DFT (r2SCAN) predicts that a (20-21) slab of ScRu6P4 (scandium ruthenium phosphide) (P-6m2) (outermost layer P, subsurface 2 P) has a WF of 4.60 eV.

DFT (r2SCAN) predicts that intermetallic Sc5IrIn4(1 0 0) (P4/mmm) (outermost layer 5 Sc, subsurface IrIn4) has a WF of 3.16 eV.

DFT (r2SCAN) predicts that a (1 0 3) slab of DyPd2Si2 (dysprosium palladium silicide) (I4/mmm) (outermost layer Pd, subsurface Si) has a WF of 4.16 eV.

DFT (r2SCAN) gives intermetallic Ca2LaRh(0 2 1) (Cmcm) (outermost layer Ca, subsurface Ca and Rh) a WF of 2.67 eV.